Computed values

W2Au10ZnPd3 in Amm2; DFT (PBEsol); formation energy: 0.12 eV per atom
MgCd4S3Se2 in P1, neutral Se vacancy (next to 3 Cd and 1 Mg), 30-atom cell, from the pure elements; MACE-MPA-0 (machine-learned potential); formation energy: 2.81 eV
Ta₂WMoSe₈ in #1, neutral Ta monovacancy (site 1 of 2), 24 atoms/cell; r2SCAN+rVV10; density of states within about 0.4 eV of the Fermi level: 0.366 states/eV per atom
PbBi₂Po₄ in #166, 2D sheet, 2 ML; r2SCAN+rVV10; mean electron effective mass: 0.06 electron masses
AuGaBrI3 in P1; TASK; mean electron effective mass: 1.18 electron masses
wurtzite MgTe in P63mc, Ru substituting for Mg, 1 in 18; HSE06 hybrid DFT; calculated widest gap near the Fermi level: 1.166 eV; calculated gap between filled and empty levels: 1.166 eV; net spin moment of the cell: 2 μB; largest spin moment on one atom: 1.499 μB [expt.: undoped MgTe (β, wurtzite, P63mc): band gap 3.49 eV (direct)]
beta-zirconium monosilicide in #63, Cd substitutional on Zr, with 25% cadmium; vdW-DF2; density of states within about 0.4 eV of the Fermi level: 0.508 states/eV per atom
ZrTi₂V₃C₆ in #12, Mn substitutional on Ti, substituted fraction x = 1/4; DFT (PBEsol) (remark: doubtful: it relaxed to a cell whose proportions differ from the given one's by over 8%); density of states within about 0.4 eV of the Fermi level: 0.459 states/eV per atom; spin polarisation near the Fermi level: 3.71 %; net spin moment of the cell: 1.568 μB; largest spin moment on one atom: 1.860 μB
Ta3IrRh2 in P4/mmm, (101) surface, 11.0 Å film; HSE06 hybrid DFT; density of states within about 0.2 eV of the Fermi level: 0.511 states/eV per atom
Mg2Cd2HgSeTe4 in C2; PET-OMat-S+D3(BJ) (machine-learned potential); formation energy: -0.53 eV per atom
MgSn₂HgTe₄ in #10, neutral Sn monovacancy (site 2 of 2), vs. pure elements, 32 atoms/cell; BLYP (remark: doubtful: it includes the strain energy of another functional's geometry); formation energy: 0.03 eV
Ga3BN3P in P3m1, (11-20) surface, 6.4 Å film; MACE-MPA-0 (machine-learned potential); surface energy: 1.06 J/m²
Nb₃Mn₂Ru in #123; HSE06 hybrid DFT; density of states within about 0.4 eV of the Fermi level: 0.401 states/eV per atom
Sc₂V₃O₈ in #12, Cl substitutional on O (next to 1 Sc and 2 V), substituted fraction x = 1/16; DFT (PBEsol) (remark: doubtful: the cell isn't fully relaxed); density of states within about 0.4 eV of the Fermi level: 0.498 states/eV per atom; spin polarisation near the Fermi level: 58.88 %; net spin moment of the cell: 10.23 μB; largest spin moment on one atom: 1.407 μB
WGeSi in I4mm, neutral O interstitial, 36-atom cell, from the pure elements; DFT (PBEsol) (remark: doubtful: it relaxed to a cell whose proportions differ from the given one's by over 8%); formation energy: 1.41 eV
Ca5Ir2Bi in Fmmm, neutral Ir-on-Ca antisite (14-fold site), 32-atom cell; N12; density of states within about 0.4 eV of the Fermi level: 0.557 states/eV per atom
Ba₂CdBi₂ in #36; HSEsol; calculated band gap: 0.42 eV
RhCo₂Al₃ (110) surface in #123, thickness t = 4.1 Å; HSEsol (remark: doubtful); work function: 4.56 eV
GaS (gallium monosulfide) in #166, Ti substitutional on Ga, substituted fraction x = 1/14; rVV10; net spin moment of the cell: 1 μB; largest spin moment on one atom: 0.711 μB
V₂CuGa in #11; MACE-MPA-0 (machine-learned potential); bulk modulus: 131 GPa
Hf₂Pt₂S₃Se₅, 2D sheet; WC (remark: doubtful); electron affinity: 4.95 eV
TaPd6Cu5 in Cmmm; PET-OMAD-S (machine-learned potential); shear modulus (Hill average): 66.35 GPa; Young's modulus (Hill average): 176.9 GPa; Poisson's ratio (Hill average): 0.333; longitudinal speed of sound in a polycrystal: 4.767 km/s; transverse speed of sound in a polycrystal: 2.384 km/s; elastic Debye temperature: 334.6 K
Nb₄N₅ in #87, O substitutional on N (5-fold site), substituted fraction x = 1/20; r2SCAN+D3(BJ); substitution energy: -1.89 eV
Si₈Ge₅Sn₃ in #1, neutral Si monovacancy (site 6 of 8), 32 atoms/cell; HSE06 hybrid DFT; density of states within about 0.4 eV of the Fermi level: 0.139 states/eV per atom